Simulation summary

According to r2SCAN+rVV10, the reaction Ni* + 2 Cl* + DME(g) → Ni vacancy + NiCl2(DME)(g) (DME = 1,2-dimethoxyethane) at a top Ni atom (originally bonded to 5 Cl) on (10-14) NiCl₂ (1.44 nm² cell) (remark: not checked against measurements) has a net reaction energy per atom removed of 1.95 eV.
According to r2SCAN on r2SCAN+rVV10 geometries, a surface Hf atom (bonded to 7 O; 1.8 Å below the adsorbate-free surface's top heavy atom) beside intact adsorbed HfCl4 on hydroxyl-covered monoclinic HfO₂(-111) with OH densities of 2.3 nm⁻² (terminal) and 2.3 nm⁻² (bridging) (coverage 0.76 per nm²) (remark: partly dissociated, with a bond stretched by over 18%; at best metastable, as a reacted form is lower; a bond of the surface opens) has a Hf Bader charge (ground state) of 2.66 e and a Bader charge of Hf with the core hole (hole charge included) of 2.81 e.
At the CCSD(T)//ωB97X-D3(BJ) level, the gas-phase dissociation AlH2Cl → AlHCl + H (remark: not checked against measurements) shows an energy required to break the bond at T = 0 K of 3.58 eV.
At the ωB97M-V/SMD//B3LYP-D4 level, the second transition state in the aqueous cleavage of the Si-O bond of Si(OH)3-OSiH3 (a cluster model of SiO2) by F⁻ (3 further explicit waters, etchant at 1 mol/L, associative path; at this point: Si-O breaks) shows a Si(central)–O(leaving) Wiberg index of 0.20, a partial charge on the central Si from IAO population analysis of 1.94 e and an intrinsic atomic orbital (IAO) charge of the departing oxygen of -1.04 e.
According to B3LYP-D4/C-PCM, the aqueous cleavage of the Si-Ge bond of SiHF2-GeH3 (a cluster model of SiGe) by water (3 further explicit waters, in pure water, associative path) (remark: this method missed its lab check; ωB97M-V's barriers for Ge and SiGe are far above those from measured etch rates) has an increase in Gibbs energy at 25 °C across the pair of points setting the barrier in ωB97M-V of 75.1 kJ/mol.
According to HSE06 hybrid DFT, an aluminum–gold defect pair (AlSi–AuSi) in diamond cubic Si in Fd-3m, No. 227 (charge -1, spin 1/2, about Cs symmetry, nucleus: Si with 4 Si at 2.35 to 2.37 Å, 2.36 Å from the atom with the most spin, mean of 2 alike) (remark: the isotropic part lacks core polarization) has a Si-29 contact hyperfine constant of -14.8 MHz and an anisotropic part b of the silicon-29 hyperfine interaction (where A∥ = a + 2b) of -3.89 MHz.
According to r2SCAN+rVV10, the reaction O-GaEt2* + H2O → O-GaEt(OH)* + C2H6 (co-reactant's ligand exchange; following O-H* + GaEt3 → O-GaEt2* + C2H6; the grafted Ga is bonded to two O of the surface) on amorphous InGaZnO4 with 6.9 OH per nm² (1.16 nm² cell) (remark: one patch of a glass that a learned potential made) has a bond distance of the new Ga-O bond in the product state of 1.92 angstrom.
According to harmonic transition-state theory on r2SCAN+rVV10//rev-vdW-DF2, the surface reaction Ta(NH₃)F₄(a) → Ta(NH₃)F₃(a) + F(a) on the N termination of ε-TaN(10-11) (remark: the same calculation in rev-vdW-DF2 missed its lab check on barriers; the barrier may be too low, as DFT didn't follow the whole path) has a log10 of the forward rate constant in s⁻¹ at 200 °C of 9.5, a log10 of the forward rate constant in s⁻¹ at 300 °C of 10.1, a log10 of the forward rate constant in s⁻¹ at 400 °C of 10.5 and a log10 of the reverse rate constant in s⁻¹ at 300 °C, per site at unit coverages of 5.8.
At the HSE06 on r2SCAN geometries level, an O atom (bonded to 2 In and 1 Zn; 3.21 Å from the defect) at an O vacancy holding one H (charge -1; as H on metal; the missing O was bonded to 1 In, 1 Ga and 2 Zn; nearest metals In at 1.7 Å, In at 2.1 Å, Zn at 2.2 Å, Ga at 2.7 Å and Zn at 3.2 Å) in amorphous indium gallium zinc oxide with an atomic ratio of In:Ga:Zn = 1:1:2 (remark: such values missed their lab check; a learned potential made the glass; metals trap two of the electrons, and in HSE06 such forms are almost never as stable as charge +1; includes a lasting rearrangement of the glass; the sign means little, as η is near 1) shows a ¹⁷O quadrupolar coupling constant C_Q of 2.25 MHz.
At the HSE06 (partly with r2SCAN force constants) + T-matrix and Boltzmann transport level, aluminum-site hafnium (HfAl) in 2H-AlN (charge +1, no free-carrier scattering, 1e20 defects/cm³, averaged over directions) (remark: the same calculation in r2SCAN missed its lab check on dopants that give free carriers) shows a lattice thermal conductivity at 300 K with defect scattering from the mass difference only of 122 W/m-K.
At the DD-RSH-CAM level, a phosphorus interstitial (Pᵢ) in orthorhombic GeAsSe in Pnna, No. 52 (remark: a lower state may be missing; a further charge may be stable; this method missed its lab check) shows a lowest thermodynamically stable charge state of -1 e.
At the transition-state theory on HSE06-D3(BJ)//r2SCAN+rVV10 level, HfCl4 adsorbed on a full inhibitor layer of acetylacetone (enol) (bound by Hacac + OH* → C5H7O2* + H2O; 3.6 per nm²) on amorphous Al₂O₃ with 7.2 OH/nm² (1.11 nm² cell, gas at 10 Pa) (remark: not checked against measurements; one patch of a glass that a learned potential made; the slab has a lower form; with estimated vibrations) shows a log10 θ_eq of the intact molecule at 250 °C, neglecting reactions of 0.0.
At the one-shot HSE06 on r2SCAN+rVV10 orbitals and geometries level, an unsupported (001) nanosheet comprising 6 cationic layers of orthorhombic Pca21-HfO₂ (polar axis c, 1×2 cell, with 2 × (OH⁻ added on the positive face and H⁺ added on the negative face), doped with 2 La for Hf and 1 O vacancy per 52 Å² cell, dopants in the outermost cation layer at the polarization's positive face) (remark: not checked against measurements) shows an E_sol (from h-La₂O₃, releasing m-HfO₂) of -0.816 eV per La.
At the scalar-relativistic LDA level, an isolated pair of neutral Mo and Pb atoms (lowest electronic state found, head-on collision, by centre-of-mass energy) (remark: not checked against measurements; lacks spin-orbit coupling, which matters here) shows a r_min(E = 1 eV) of 2.032 angstrom, a r_min(E = 3 eV) of 1.941 angstrom, a r_min(E = 10 eV) of 1.769 angstrom, a r_min(E = 30 eV) of 1.545 angstrom and a r_min(E = 100 eV) of 1.251 angstrom.
At the HSE06 on r2SCAN geometries level, an O atom (bonded to 1 In and 2 Ga; to 2 In and 2 Ga without the defect; 2.96 Å from the defect) at an O vacancy holding one H (charge +1; as H on metal; the missing O was bonded to 1 In and 2 Ga; nearest metals Ga at 1.8 Å, Ga at 2.2 Å, In at 2.5 Å, Ga at 2.8 Å and In at 3.6 Å) in amorphous In-Ga oxide (In:Ga = 1:1) (remark: such values missed their lab check; a learned potential made the glass) shows a ¹⁷O quadrupolar coupling constant C_Q of 5.37 MHz.
At the r2SCAN-D4//ωB97X-D3(BJ) level, the encounter complex for gas-phase formation of Sn(N(CH₃)₂)Cl₃ and SiH₃Cl from SnCl₄ and SiH₃N(CH₃)₂ by ligand exchange (singlet) (remark: not checked against measurements) shows a H(298 K) − ΣH(free reactants, 298 K) of -44.5 kJ/mol.